First-principles data

P<sub>2</sub>Se (P2<sub>1</sub>/m), +0.75% (001) biaxial strain | rVV10 | wavenumber of the lowest-lying optical phonon at the Brillouin zone centre (negative if imaginary) 59.43 cm⁻¹
IrPtGe4 (P4/mmm) | optB88-vdW | wavenumber of the lowest-lying optical phonon at the Brillouin zone centre (negative if imaginary) 78.46 cm⁻¹
Zr<sub>2</sub>Ti<sub>3</sub>VO<sub>2</sub> (Imm2) | PBEsol | wavenumber of the lowest-lying optical phonon at the Brillouin zone centre (negative if imaginary) 139.9 cm⁻¹
Hf<sub>2</sub>Zr<sub>2</sub>C (P4/mmm) | SevenNet-0 (machine-learned potential) | wavenumber of the lowest-lying optical phonon at the Brillouin zone centre (negative if imaginary) 64.03 cm⁻¹
CuIn2BiSe2 (I-4m2) | PBEsol | wavenumber of the lowest-lying optical phonon at the Brillouin zone centre (negative if imaginary) 17.84 cm⁻¹
MoSTe (F-43m) | PBEsol | wavenumber of the lowest-lying optical phonon at the Brillouin zone centre (negative if imaginary) 84.48 cm⁻¹
RbCdP (P-6m2) | r2SCAN | wavenumber of the lowest-lying optical phonon at the Brillouin zone centre (negative if imaginary) 70.64 cm⁻¹
boron phosphide (BP) (P-6m2), -1% uniaxial deformation along [1-100] | rVV10 | wavenumber of the lowest-lying optical phonon at the Brillouin zone centre (negative if imaginary) 37.00 cm⁻¹
Mg<sub>2</sub>Cd<sub>3</sub>S<sub>5</sub> (Imm2), under biaxial strain of +2% in the (100) plane, other dimensions fixed | PBEsol | wavenumber of the lowest-lying optical phonon at the Brillouin zone centre (negative if imaginary) 44.78 cm⁻¹ | average ε<sub>∞</sub> 5.316 | zero-frequency electronic refractive index (directional average) 2.306
La2Mn2O3Te2 (I4/mmm), -1.6% biaxial strain in the (100) plane | MACE-MPA-0 (machine-learned potential) | wavenumber of the lowest-lying optical phonon at the Brillouin zone centre (negative if imaginary) 73.14 cm⁻¹
Nb2OsNiSn2 (I-42d) | PBEsol | wavenumber of the lowest-lying optical phonon at the Brillouin zone centre (negative if imaginary) 94.10 cm⁻¹
Mg<sub>4</sub>AuSn (I422) | PBEsol | wavenumber of the lowest-lying optical phonon at the Brillouin zone centre (negative if imaginary) 67.65 cm⁻¹
KAlS<sub>2</sub> (P-4m2) | PBEsol | wavenumber of the lowest-lying optical phonon at the Brillouin zone centre (negative if imaginary) 77.77 cm⁻¹ | average ε<sub>∞</sub> 3.885 | zero-frequency electronic refractive index (directional average) 1.971 | birefringence (n<sub>e</sub> − n<sub>o</sub>) -0.113
LaAuSe<sub>2</sub> (Pnnm) | PBEsol | wavenumber of the lowest-lying optical phonon at the Brillouin zone centre (negative if imaginary) 11.32 cm⁻¹
MgLaAu2Zn2 (P-3m1, #164) | PBEsol | wavenumber of the lowest-lying optical phonon at the Brillouin zone centre (negative if imaginary) 58.38 cm⁻¹ | basal-plane ρ<sub>e</sub>-ph at room temperature 26.62 μΩ-cm | c-axis ρ<sub>e</sub>-ph at room temperature 51.37 μΩ-cm | electron-phonon mass enhancement parameter λ 0.651 | electron MFP at room temperature 4.990 nm
BeAl<sub>2</sub>SiAs<sub>4</sub> (I-42m) | PBEsol | wavenumber of the lowest-lying optical phonon at the Brillouin zone centre (negative if imaginary) 101.8 cm⁻¹
Bi2Te3-type diindium tritelluride | LDA | wavenumber of the lowest-lying optical phonon at the Brillouin zone centre (negative if imaginary) 36.09 cm⁻¹
YGaH<sub>6</sub> (R-3m) | PET-OMat-S (machine-learned potential) | wavenumber of the lowest-lying optical phonon at the Brillouin zone centre (negative if imaginary) -53.17 cm⁻¹
ReCrB2 (Amm2) | HSE06 | wavenumber of the lowest-lying optical phonon at the Brillouin zone centre (negative if imaginary) 178.2 cm⁻¹
MgCdSTe (P3m1) | PET-OMat-S+D3(BJ) (machine-learned potential) | wavenumber of the lowest-lying optical phonon at the Brillouin zone centre (negative if imaginary) 33.23 cm⁻¹
GaAl<sub>3</sub>N<sub>2</sub>P<sub>2</sub> (P3m1), +1.5% (0001) biaxial strain | MACE-MPA-0 (machine-learned potential) | wavenumber of the lowest-lying optical phonon at the Brillouin zone centre (negative if imaginary) 85.74 cm⁻¹
ScPt<sub>2</sub>Zn (I4/mmm), uniaxial ε_[100] = -2.25%, ε<sub>⊥</sub> = 0 | r2SCAN | wavenumber of the lowest-lying optical phonon at the Brillouin zone centre (negative if imaginary) 106.0 cm⁻¹
Ti4PtS5Se5 (P3m1) | rVV10 | wavenumber of the lowest-lying optical phonon at the Brillouin zone centre (negative if imaginary) 16.03 cm⁻¹
NaCrTiS4 (Cm), at 10 GPa | r2SCAN | wavenumber of the lowest-lying optical phonon at the Brillouin zone centre (negative if imaginary) 100.2 cm⁻¹